Computed values

Ir1 Mo4 Ti5 (P4/mmm)
functional: DFT-LDA
remark: doubtful: it includes the strain energy of another functional's geometry
ΔHf: -0.28 eV/atom

As1 B4 P3 (Amm2), using the B₄P₃Sb cell parameters
functional: GFN1-xTB (tight binding)
arithmetic mean of the Voigt and Reuss shear moduli: 119.8 GPa
Hill-averaged Young's modulus: 268.2 GPa
νH: 0.120
polycrystalline longitudinal sound velocity: 9.105 km s⁻¹
polycrystalline shear wave velocity: 5.985 km s⁻¹

Fe7 Ni1 (P2/m)
functional: MACE-MPA-0 (machine-learned potential)
remark: without LO-TO splitting
maximum zone-center phonon frequency (no LO-TO splitting): 259 cm-1

Ge2S3H2 (R-3), +0.75% biaxial strain in the (0001) plane
functional: HSE06+D3
calculated minimum direct band gap: 3.823 eV
strain energy per atom: 0.073 meV per atom
average of the two in-plane principal stresses (tension taken as positive): 0.096 GPa

Ga2 O1 S5 Si2 (Cm)
functional: r2SCAN meta-GGA
electron effective mass: 0.55 m₀

Cu4 Ti3 (I4/mmm)
functional: SOGGA
net magnetic moment μ: 0.05 μB/atom

Cd4 S3 Te1 (Cmmm)
functional: MGGAC
density of electronic states g(E) within roughly 0.2 eV on either side of the Fermi level: 0.027 states/eV per atom

Al2GaP2As (I4mm)
functional: MACE-MPA-0 (machine-learned potential)
atomic volume: 17.1 Å^3/atom

Mn1 Ni5 (P6̄2m)
functional: DFT (PBEsol)
length of lattice vector a: 4.282 Å
lattice constant c: 4.025 Å
ρ_calc: 9.054 g/cm^3
mean distance to the closest neighbouring atom: 2.454 Å

Al2 In1 Mn1 (I4/mmm)
functional: MACE-MPA-0 (machine-learned potential)
single-crystal elastic constant C44: 10.16 GPa
νH: 0.351
polycrystalline longitudinal sound velocity: 4.165 km s⁻¹
polycrystalline shear wave velocity: 1.996 km s⁻¹
Debye temperature (elastic): 261.1 K

Au1 C6 F5 (Cmcm)
functional: HSE06+D3
remark: doubtful
hole effective mass mh* harmonically averaged over directions: 0.729 m₀

Ag4 Pd2 Ti1 (C2/m), P = 5 GPa
functional: r2SCAN meta-GGA
atomic volume: 15.8 Å^3/atom

As2 Ga1 In1 O1 Rb2 (Cm), P = 4 GPa
functional: rev-vdW-DF2
calculated E_gap: 1.09 eV

Bi2 Co1 Fe1 O8 (Cmmm), ε_biax = +1.5% in the (100) plane
functional: HSE06 hybrid DFT
largest local spin magnetic moment μ_spin: 2.438 Bohr magnetons

Cu1 Ir5 (P4/mmm), using the Ni₅Cu cell parameters
functional: PBEsol+DMFT
calculated E_gap: 0.00 eV

N3 Sr3 V1 (Cmcm)
functional: DFT (PBEsol)
remark: doubtful
hole effective mass mh* harmonically averaged over directions: 1.974 m₀

B19 TiAu, [010] axis strained uniaxially by +0.75%
functional: LDA (VWN)
net magnetic moment μ: 0.24 μB/atom

Au3 Co3 Fe1 (Cm)
functional: DFT (PBEsol)
mean bond length between the Au site and its 12 nearest neighbours: 2.742 Å

Al1 Mn1 Si1 (Pnma)
functional: MACE-MPA-0 (machine-learned potential)
lowest q = 0 optical phonon frequency ν_opt (minus sign if imaginary): 163.4 cm-1

Mo1 Se1 Te1 (P3̄m1)
functional: rev-vdW-DF2
atomic volume: 23.0 Å^3/atom

In3GaAs3Sb (Cm)
functional: r2SCAN meta-GGA
R(589 nm): 38.73 %
index of refraction at 589 nm: 3.768
k (589 nm): 1.366
index of refraction at 193 nm: 1.045
k (193 nm): 2.354

VGe₂ (vanadium digermanide) (I4/mmm)
functional: r2SCAN+D3(BJ)
atomic volume: 14.2 Å^3/atom

FeCo2S4 (C2/m)
functional: DFT (PBEsol)
remark: without LO-TO splitting
maximum zone-center phonon frequency (no LO-TO splitting): 416 cm-1

ZrGeO4 (Cm), on the lattice of TiGeO4
functional: HSE06 hybrid DFT
calculated minimum direct band gap: 5.787 eV